Computed values

La2C2O (C2/c); DFT-r2SCAN; interband part of Im ε(ω) at a photon energy of 0.5 eV: 31; interband part of Im ε(ω) at a photon energy of 0.75 eV: 20; interband part of Im ε(ω) at a photon energy of 1 eV: 13; interband part of Im ε(ω) at a photon energy of 1.25 eV: 10; interband part of Im ε(ω) at a photon energy of 1.5 eV: 7.0; interband part of Im ε(ω) at a photon energy of 2 eV: 6.1
PdZn₂Al (No. 123); DFT-r2SCAN; interband part of Im ε(ω) at a photon energy of 0.5 eV: 28; interband part of Im ε(ω) at a photon energy of 0.75 eV: 16; interband part of Im ε(ω) at a photon energy of 1 eV: 10; interband part of Im ε(ω) at a photon energy of 1.25 eV: 16; interband part of Im ε(ω) at a photon energy of 1.5 eV: 23; interband part of Im ε(ω) at a photon energy of 2 eV: 17